{"formula": "SrPdWO6", "sg": "P312", "case": "at 600 K", "xc": "r²SCAN", "lattice thermal conductivity κL [W/(m K)]": 2.4, "κL (isotopically pure) [W/(m K)]": 2.4, "phonon thermal conductivity for a grain size of 100 nm [W/(m K)]": 2.0, "lattice contribution to the thermal diffusivity [mm²/s]": 0.87, "CV/V [MJ/(m³ K)]": 2.73, "heat-capacity-weighted anharmonic phonon linewidth as a percentage of frequency": 3.4}
{"formula": "monoclinic Mn3Hg2O8", "sg": "C2/m", "case": "temperature: 600 K", "xc": "r2SCAN+U", "lattice thermal conductivity κL [W/(m K)]": 2.8, "κL (isotopically pure) [W/(m K)]": 2.8, "phonon thermal conductivity for a grain size of 100 nm [W/(m K)]": 2.4, "lattice contribution to the thermal diffusivity [mm²/s]": 0.87, "CV/V [MJ/(m³ K)]": 3.27, "heat-capacity-weighted anharmonic phonon linewidth as a percentage of frequency": 3.2}
{"formula": "monoclinic GaSr2GeN", "sg": "P21/m", "case": "temperature: 600 K", "xc": "r²SCAN", "lattice contribution to the thermal conductivity parallel to a [W/(m K)]": 1.7, "lattice thermal conductivity along the b axis [W/(m K)]": 2.6, "phonon thermal conductivity parallel to c [W/(m K)]": 1.2}
{"formula": "cubic Al3Li4Ge3O12Cl", "sg": "P-43n", "case": "temperature: 600 K", "xc": "r²SCAN", "lattice thermal conductivity κL [W/(m K)]": 3.7, "κL (isotopically pure) [W/(m K)]": 3.7, "phonon thermal conductivity for a grain size of 100 nm [W/(m K)]": 2.7, "lattice contribution to the thermal diffusivity [mm²/s]": 1.4, "CV/V [MJ/(m³ K)]": 2.69, "heat-capacity-weighted anharmonic phonon linewidth as a percentage of frequency": 4.8}
{"formula": "trigonal K2GeF6", "case": "temperature: 300 K", "xc": "r²SCAN", "lattice thermal conductivity κL [W/(m K)]": 1.2, "κL (isotopically pure) [W/(m K)]": 1.2, "phonon thermal conductivity for a grain size of 100 nm [W/(m K)]": 1.1, "lattice contribution to the thermal diffusivity [mm²/s]": 0.48, "CV/V [MJ/(m³ K)]": 2.49, "heat-capacity-weighted anharmonic phonon linewidth as a percentage of frequency": 5.7}
{"formula": "monoclinic AuSrO2", "sg": "C2/m", "case": "temperature: 300 K", "xc": "r²SCAN", "lattice contribution to the thermal conductivity parallel to a [W/(m K)]": 8.8, "lattice thermal conductivity along the b axis [W/(m K)]": 4.7, "phonon thermal conductivity parallel to c [W/(m K)]": 5.0}
{"formula": "trigonal CoMgTeO6", "sg": "P-31c", "case": "temperature: 300 K", "xc": "r2SCAN+U", "lattice thermal conductivity κL [W/(m K)]": 8.0, "κL (isotopically pure) [W/(m K)]": 8.1, "phonon thermal conductivity for a grain size of 100 nm [W/(m K)]": 5.4, "lattice contribution to the thermal diffusivity [mm²/s]": 2.9, "CV/V [MJ/(m³ K)]": 2.79, "heat-capacity-weighted anharmonic phonon linewidth as a percentage of frequency": 1.6}
{"formula": "monoclinic MgH2Se2O6", "sg": "P21/c", "case": "temperature: 300 K", "xc": "r²SCAN", "lattice thermal conductivity κL [W/(m K)]": 3.1, "κL (isotopically pure) [W/(m K)]": 3.1, "phonon thermal conductivity for a grain size of 100 nm [W/(m K)]": 2.4, "lattice contribution to the thermal diffusivity [mm²/s]": 1.4, "CV/V [MJ/(m³ K)]": 2.21, "heat-capacity-weighted anharmonic phonon linewidth as a percentage of frequency": 3.2}